Task: estimate the PBE with spin-orbit coupling, by independent particles and with the shift to HSE06's gap, at 589 nm result for rhombohedral TaBiBa2O6 (gap: HSE06, wavelength: 589, thickness: 500).
Answer: real part of the refractive index at 589 nm including spin-orbit effects (provided the direct gap exceeds the photon energy) 2.43 and optical birefringence at λ = 589 nm (spin-orbit interaction included, provided ħω is below the direct bandgap) 0.019

Q: What does r2SCAN with spin-orbit coupling, by independent particles and with the shift to HSE06's gap, at 589 nm give for orthorhombic CsBr2Cl (cesium dibromochloride) (Pmc2_1) (gap: HSE06, wavelength: 589, thickness: 500)?
A: The real part of the refractive index at 589 nm including spin-orbit effects (provided the direct gap exceeds the photon energy) is 2.21 and the optical birefringence at λ = 589 nm (spin-orbit interaction included, provided ħω is below the direct bandgap) is 0.946.

Q: What does r2SCAN with spin-orbit coupling, by independent particles and with the shift to HSE06's gap, at 589 nm give for orthorhombic KSbBr4 (Pnna) (gap: HSE06, wavelength: 589, thickness: 500)?
A: The real part of the refractive index at 589 nm including spin-orbit effects (provided the direct gap exceeds the photon energy) is 2.22 and the optical birefringence at λ = 589 nm (spin-orbit interaction included, provided ħω is below the direct bandgap) is 0.113.

Q: What does PBE with spin-orbit coupling, by independent particles and with the shift to HSE06's gap, at 589 nm give for rhombohedral PbCO3 (lead carbonate) (R3m) (gap: HSE06, wavelength: 589, thickness: 500)?
A: The real part of the refractive index at 589 nm including spin-orbit effects (provided the direct gap exceeds the photon energy) is 2.11 and the optical birefringence at λ = 589 nm (spin-orbit interaction included, provided ħω is below the direct bandgap) is 0.308.

Q: What does r2SCAN with spin-orbit coupling, by independent particles and with the shift to HSE06's gap, at 589 nm give for rhombohedral LiSbC2O6 (R-3) (gap: HSE06, wavelength: 589, thickness: 500)?
A: The real part of the refractive index at 589 nm including spin-orbit effects (provided the direct gap exceeds the photon energy) is 2.06 and the optical birefringence at λ = 589 nm (spin-orbit interaction included, provided ħω is below the direct bandgap) is 0.299.

Task: estimate the PBE with spin-orbit coupling, by independent particles and with the shift to HSE06's gap, at 589 nm result for alpha-BiB3O6 (C2) (gap: HSE06, wavelength: 589, thickness: 500).
Answer: real part of the refractive index at 589 nm including spin-orbit effects (provided the direct gap exceeds the photon energy) 1.90 and optical birefringence at λ = 589 nm (spin-orbit interaction included, provided ħω is below the direct bandgap) 0.165